hydroxylated m-ZrO2(-111) at a bridging OH coverage of 4.5 nm⁻², surface Zr atom (bonded to 6 O, and to F of the adsorbate; 1.5 Å below the adsorbate-free surface's top heavy atom; one of 2 alike) beside intact adsorbed SiF4, areal coverage of 0.75 per square nanometer / PBEsol ΔSCF on r²SCAN+rVV10 geometries (remark: its lab check passed, but had no case like this; a bond of the surface opens; less sure for a transition metal in a compound) / ΔBE(Zr 3d5/2) vs. the substrate peak: 0.20 eV